DFT results

According to DFT (r2SCAN), Zn_Hf defect near the interface between amorphous HfO2 and the amorphous In3GaZn2O8 beneath it (2.0 Å from interface 1 in a-HfO2, coordinated by 8 O) (remark: one site in one model; includes a wider rearrangement of the stack; involves a charge at which the stack's own anions bond to each other; not converged with the cell's size; the same calculation in HSE06 missed its lab check) has a transition level above valence band of amorphous In3GaZn2O8 (+2/0) of 0.27 eV and a transition level above valence band of amorphous In3GaZn2O8 (0/-2) of 0.49 eV.